Mg2NiO3 (Immm)
functional: r2SCAN+U
average electron effective mass: 6.00 m₀

hexagonal zirconium iron phosphide (ZrFe<sub>6</sub>P<sub>4</sub>) (P-6m2)
functional: r2SCAN meta-GGA
d<sub>NN</sub>(Fe–P): 2.19 angstrom
d<sub>NN</sub>(Zr–P): 2.72 angstrom

monoclinic barium yttrium cobalt oxide (Ba<sub>2</sub>YCoO<sub>5</sub>) (P2<sub>1</sub>/c)
functional: r2SCAN+U
mean atoms-in-molecules (AIM) charge on Ba: 1.55 e
mean atoms-in-molecules (AIM) charge on Y: 2.19 e
mean atoms-in-molecules (AIM) charge on Co: 1.54 e
mean atoms-in-molecules (AIM) charge on O: -1.37 e

ZrAgGa2 (P4/mmm)
functional: r2SCAN meta-GGA
d<sub>NN</sub>(Ag–Ga): 2.89 angstrom
d<sub>NN</sub>(Zr–Ga): 2.89 angstrom

NiMn10N8 (C2/m)
functional: r2SCAN meta-GGA
mean Ni Bader volume: 11.0 Å^3
mean Mn Bader volume: 9.8 Å^3
mean N Bader volume: 10.2 Å^3

tetragonal bismuth sesquioxide (P4<sub>2</sub>/nmc)
functional: r2SCAN meta-GGA
ΔE<sub>hull</sub>: 13 meV per atom
E<sub>coh</sub>: 3.89 eV atom⁻¹
mass density: 9.07 g/cm³
DFT+SOC formation energy: -1.099 eV atom⁻¹
expt.: Bi2O3 (P21/c): cohesive energy 3.61 eV per atom (heats of formation); Bi2O3 (monoclinic, P21/c): formation enthalpy -574 kJ/mol (298 K); Bi2O3 (α (bismite), P21/c): density 9.371 g/cm³ (298 K, X-ray density)

tetragonal Sc<sub>5</sub>CoAu<sub>4</sub> intermetallic (P4/mmm)
functional: r2SCAN meta-GGA
DOS at E<sub>F</sub>: 0.59 per eV per atom

AuCu3-type HoGa<sub>3</sub>
functional: r2SCAN meta-GGA
remark: metallic, and in good metals electrons carry most of the heat
electronic part of the thermal conductivity at room temperature derived from the electrical resistivity via the W–F law: 50 W/(m·K)
ratio of bulk modulus to shear modulus: 1.84
longitudinal wave speed c<sub>L</sub>: 3.97 km/s
shear wave velocity: 2.23 km/s
average sound velocity: 2.48 km/s
Debye temperature: 278 K
glass limit of κ<sub>lat</sub>: 0.66 W/(m·K)

hexagonal praseodymium chromium germanide (PrCrGe<sub>3</sub>) (P6<sub>3</sub>/mmc)
functional: r2SCAN meta-GGA
remark: 4f moments left out
logarithmic derivative of the magnetic moment with respect to volume: 1.41
bulk modulus: 79.8 GPa

monoclinic La<sub>6</sub>AsP<sub>2</sub>Te<sub>3</sub> (C2/m)
functional: r2SCAN+rVV10
Drude plasma energy ħΩ_p: 2.97 eV
root-mean-square Fermi velocity: 4.89 ×10⁵ m/s
bulk resistivity × electron mean free path: 28.8 ×10⁻¹⁶ Ω m²
minimum unscreened plasma frequency: 2.47 eV
largest principal value of ω<sub>p</sub>: 3.32 eV
best-axis ρλ: 23.6 ×10⁻¹⁶ Ω m²

rhombohedral BaMg<sub>4</sub>AuZn<sub>2</sub> intermetallic (R-3m)
functional: r2SCAN meta-GGA
mean Ba Bader volume: 33.6 Å^3
mean Mg Bader volume: 10.7 Å^3
mean Au Bader volume: 41.6 Å^3
mean Zn Bader volume: 37.7 Å^3

orthorhombic ZrRhGa<sub>4</sub> intermetallic (Cmcm)
functional: r2SCAN meta-GGA
Ga 4p orbital occupancy per atom: 2.1
occupied Ga 4p band center relative to the Fermi level: -3.97 eV